Q: What does HISS give for a Ge vacancy near the interface of pseudomorphic Si$_{0.5}$Ge$_{0.5}$ on Si(001) (3.5 Å into Si$_{0.5}$Ge$_{0.5}$ from interface 1, local environment 2 Ge + 2 Si) (remark: one site in one model; a nearby site is lower; a lower state of another sort isn't counted; the same calculation in HSE06 missed its lab check)?
A: The 0/-1 CTL relative to the Si$_{0.5}$Ge$_{0.5}$ VBM is 0.48 eV.